Crystal	Symmetry	Case	Theory	Calculated energy gap [eV]
Bi2Hg4KAs	P4/mmm	-	optB88-vdW	0.00
InAl3P3As	Pm	-	HSE06	2.41
BiLaTe(100) surface	Pnma	16.0 Å film	MS1	0.00
AuBa2P(11-20) surface	R3m	11.4 Å film	HSE06	1.13
FeVTa6(100) surface	I4/mmm	8.9 Å film	HSE06	0.00
Zr2FeSi2	C2/m	-	PBEsol+DMFT	0.00
VTaB4(11-20) surface	P6/mmm	6.1 Å film	HSE12s	0.00
SnZrHf2S8	C2/m	2D form, 2 layers	HSE12	2.08
Ta2NiSe6	C2/m	2D form, 1 layer	PBEsol+DMFT	0.00
CdZn4S4Se	I-4m2	(100) surface, 3.9 Å film	HSE06	3.42
NaO3	Imm2	(010) surface, 13.5 Å film	HISS	0.00
AgAuK2O4(010) surface	Amm2	4.3 Å film	HSEsol	2.49